r2SCAN gives CoCu3Fe2 (space group #6) (at 4 GPa) a density of states within about 0.2 eV of the Fermi level of 0.525 states/eV per atom, a spin polarisation near the Fermi level of -43.85 % and a largest spin moment on one atom of 2.740 μB.

HSE06 gives Sn3Te4 (space group #166) (constrained to the Pt3Te4 lattice) a density of states within about 0.2 eV of the Fermi level of 0.231 states/eV per atom.

r2SCAN predicts that HfTe (space group #187) has a density of states within about 0.2 eV of the Fermi level of 0.114 states/eV per atom.

BEEF-vdW gives MnP-type PdGe (space group Pnma) (-2.4% biaxial strain in the (001) plane) a density of states within about 0.2 eV of the Fermi level of 0.318 states/eV per atom, an energy relative to the unstrained cell of 8.846 meV/atom and a mean in-plane stress, positive in tension of -3.371 GPa.

r2SCAN gives Ag2Co2Cu (space group #160) a density of states within about 0.2 eV of the Fermi level of 0.551 states/eV per atom, a spin polarisation near the Fermi level of -52.84 % and a largest spin moment on one atom of 2.031 μB.

r2SCAN gives In2N (space group #186) a density of states within about 0.2 eV of the Fermi level of 0.220 states/eV per atom.

PBEsol predicts that CoGe2RuSi2 (space group #166) has a density of states within about 0.2 eV of the Fermi level of 0.369 states/eV per atom.

r2SCAN gives MoNi4 (space group #166) a density of states within about 0.2 eV of the Fermi level of 1.257 states/eV per atom, a spin polarisation near the Fermi level of -56.72 %, a shear modulus (Hill average) of 72.52 GPa, a Young's modulus (Hill average) of 195.5 GPa, an elastic constant C11 of 324.0 GPa and an elastic constant C12 of 198.1 GPa. Experiment gives Ni0.8Mo0.2 (alloy, Fm-3m) a Young's modulus of 189 GPa (film, electrodeposited, 29 wt% Mo, about 6 nm grains, nanoindentation).

r2SCAN gives Ge2MoNi2Pd (space group #99) (shear strain of +5.4% between the [110] and [001] directions) a density of states within about 0.2 eV of the Fermi level of 0.800 states/eV per atom, an energy relative to the unstrained cell of 7.416 meV/atom and a shear stress of 3.229 GPa.

WC gives Zr6In2N (space group P4/mmm) (-1% uniaxial strain along [110]) a density of states within about 0.2 eV of the Fermi level of 1.009 states/eV per atom.

r2SCAN gives OSn2Ti5Zr (space group #8) a density of states within about 0.2 eV of the Fermi level of 0.840 states/eV per atom.

OFR2 predicts that BaSbAs (space group P21/m) (+1% uniaxial strain along [001]) (remark: doubtful) has a density of states within about 0.2 eV of the Fermi level of 0.317 states/eV per atom.

LDA predicts that A15 Cr3Rh (space group #223) has a density of states within about 0.2 eV of the Fermi level of 1.639 states/eV per atom.

PBEsol+SOC predicts that Cu7W (space group #225) (constrained to the WRh7 lattice) (remark: doubtful) has a density of states within about 0.2 eV of the Fermi level of 1.029 states/eV per atom and a largest spin moment on one atom of 0.002 μB.

optB88-vdW predicts that BGaZr2 (space group #166) ((11-20)-plane biaxial strain: -1%) has a density of states within about 0.2 eV of the Fermi level of 0.474 states/eV per atom and a mean Fermi velocity of 4.599 10⁵ m/s.

PBEsol predicts that AlCu4Li (space group #12) has a density of states within about 0.2 eV of the Fermi level of 0.293 states/eV per atom.

PBEsol predicts that Mn3Al5 (space group P4/mmm) has a density of states within about 0.2 eV of the Fermi level of 0.728 states/eV per atom, a spin polarisation near the Fermi level of -78.44 %, a shear modulus (Hill average) of 48.03 GPa, a Young's modulus (Hill average) of 130.3 GPa, an elastic constant C11 of 177.9 GPa and an elastic constant C12 of 174.1 GPa.

PBEsol predicts that Cu4InPt (space group #187) has a density of states within about 0.2 eV of the Fermi level of 0.374 states/eV per atom.

WC gives alpha-Fe2O3 (space group R-3c) a density of states within about 0.2 eV of the Fermi level of 1.262 states/eV per atom, a spin polarisation near the Fermi level of -20.42 % and a largest spin moment on one atom of 3.168 μB. In the lab, it shows an ordered moment of 5 μB (α, corundum, for Fe).

r2SCAN predicts that AlFeGaTa6 (space group #174) (+0.5% uniaxial strain parallel to [0001]) has a density of states within about 0.2 eV of the Fermi level of 0.542 states/eV per atom, an energy relative to the unstrained cell of 0.139 meV/atom and a uniaxial stress, positive in tension of 0.681 GPa.

r2SCAN gives Fe3Ni5 (space group R-3m) (-0.8% biaxial strain in the (0001) plane) a density of states within about 0.2 eV of the Fermi level of 0.795 states/eV per atom, a spin polarisation near the Fermi level of -65.11 %, a largest spin moment on one atom of 2.900 μB, an energy relative to the unstrained cell of 1.803 meV/atom and a mean in-plane stress, positive in tension of -3.409 GPa.

r2SCAN gives O3Y2Zr (space group #164) a density of states within about 0.2 eV of the Fermi level of 0.382 states/eV per atom.

SOGGA predicts that Ni3AuO (space group Pm-3m) has a density of states within about 0.2 eV of the Fermi level of 1.111 states/eV per atom, a shear modulus (Hill average) of 58.23 GPa, a Young's modulus (Hill average) of 160.4 GPa, an elastic constant C11 of 321.1 GPa, an elastic constant C12 of 165.5 GPa and an elastic constant C44 of 47.91 GPa.

BEEF-vdW gives HfO6TaV2 (space group #146) (constrained to the TiTaV2O6 lattice) a density of states within about 0.2 eV of the Fermi level of 0.377 states/eV per atom, a spin polarisation near the Fermi level of -5.14 % and a largest spin moment on one atom of 2.255 μB.

WC gives AlPd3 (space group #221) a density of states within about 0.2 eV of the Fermi level of 0.764 states/eV per atom, a mean Fermi velocity of 3.608 10⁵ m/s, a shear modulus (Hill average) of 62.91 GPa, a Young's modulus (Hill average) of 170.0 GPa, an elastic constant C11 of 234.2 GPa and an elastic constant C12 of 169.2 GPa.

r2SCAN gives Pd5Zn3 (space group #65) ((010)-plane biaxial strain: -1.5%) a density of states within about 0.2 eV of the Fermi level of 0.305 states/eV per atom, an energy relative to the unstrained cell of 4.446 meV/atom and a mean in-plane stress, positive in tension of -3.501 GPa.

SOGGA predicts that CdFeIr2 (space group #225) has a density of states within about 0.2 eV of the Fermi level of 0.478 states/eV per atom, a mean Fermi velocity of 4.505 10⁵ m/s, a spin polarisation near the Fermi level of 64.44 % and a largest spin moment on one atom of 3.169 μB.

r2SCAN-L predicts that Au6InSr2 (space group #225) (at 1 GPa) (remark: doubtful) has a density of states within about 0.2 eV of the Fermi level of 0.237 states/eV per atom.

vdW-DF-C09 predicts that MgOSc2Sn (space group #123) has a density of states within about 0.2 eV of the Fermi level of 0.636 states/eV per atom.

TASK gives antiperovskite Co3CuN a density of states within about 0.2 eV of the Fermi level of 0.456 states/eV per atom, a spin polarisation near the Fermi level of -74.42 % and a largest spin moment on one atom of 1.713 μB.

PBEsol predicts that Cu8Pd (space group #139) (+2.4% axial strain along [001] at fixed cross-section) (remark: doubtful: the k-mesh, or the interpolation on it, may be too coarse) has a density of states within about 0.2 eV of the Fermi level of 0.292 states/eV per atom.

WC gives NScTi (space group #187) (at 10 GPa) (remark: doubtful: the average over energy may be far from the value at the Fermi level itself, and can even change the other way) a density of states within about 0.2 eV of the Fermi level of 0.442 states/eV per atom.